Crystal	Space group	Functional	Magnetic polarization J [T]	abs(P(E_F)) [%]	FM stabilisation energy against the most favourable competing order [meV per magnetic atom]
tetragonal BaScSi	P4/nmm, #129	GGA-PBE	0.03	4	1